Calculated properties

| formula | symmetry | case | theory | remark | result |
|---|---|---|---|---|---|
| Yb2FeP2 | P63/mmc, No. 194 | - | r²SCAN | - | V/N 19.4 A^3/atom |
| ZnCrF5 | C2/c, No. 15 | - | HSE06 | - | calculated direct band gap 5.32 eV |
| thallium tetrathiophosphate (Tl3PS4) | P21, No. 4 | no spin | r2SCAN+rVV10 | - | ΔHf -0.47 eV per atom |
| Ba2ZnWO6 | Fm-3m | - | r²SCAN | - | ΔHf -2.71 eV per atom |
| GaSeBr | P21/c | - | r2SCAN+rVV10 | - | ΔHf -0.82 eV per atom |
| nitrosyl chloride (NOCl) | Cm, No. 8 | - | HSE06+D3 | - | ΔHf 0.04 eV per atom |
| Rb6Pb2EuTe6 | R-3, No. 148 | - | GGA-PBE | - | max. atomic moment 6.83 μ_B; spontaneous magnetization 0.11 T; magnitude of the spin polarization at the Fermi level 80 %; energetic preference for ferromagnetism over the lowest-lying alternative ordering 0.0 meV per magnetic atom |
| cadmium selenite (CdSeO3) | Pnma, No. 62 | - | HSE06 | - | calculated direct band gap 4.84 eV |
| Li3NdBi2 | P-3m1, No. 164 | - | r²SCAN | 4f levels left out | calculated bandgap 0.00 eV |
| Cs2Nb3Tc3S6 | Pm, No. 6 | - | r2SCAN+rVV10 | - | bulk modulus 38 GPa |
| MnVS2 | R3m, No. 160 | - | r2SCAN+rVV10 | - | magnetic moment per atom 0.00 μB per atom |
| quadruple perovskite CaCu3Mn4O12 | Im-3 | - | GGA-PBE | - | max. atomic moment 2.26 μ_B; spontaneous magnetization 0.55 T; energetic preference for ferromagnetism over the lowest-lying alternative ordering 23 meV per magnetic atom |
| Sr3BN3 | P4/mmm, No. 123 | - | r²SCAN | - | magnetic moment per atom 0.00 μB per atom |
| Tl4BaTe3 | I4/mcm, No. 140 | - | r2SCAN+rVV10 | - | bulk modulus 28 GPa |
| BaSiB2O6 | P1, No. 1 | - | r²SCAN | - | V/N 11.0 A^3/atom |
| lithium manganese silicate (Li2MnSiO4) | I-4, No. 82 | - | r2SCAN+U | - | calculated direct band gap 3.70 eV |